{"compound": "h-BN", "space_group": "P63/mmc", "system": "Be on B's site next to a vacancy of N, at the measured lattice, charge -1, spin 1/2, about C2v symmetry, nucleus: B with 2 N at 1.47 to 1.52 Å, with the most spin, mean of 2 alike", "method": "DFT-HSE06", "remark": "in a test radical the isotropic part was over 25% off the all-electron value", "isotropic ¹¹B hyperfine coupling a [MHz]": 13.1, "axial ¹¹B hyperfine coupling b (A∥ = a + 2b) [MHz]": 17.0}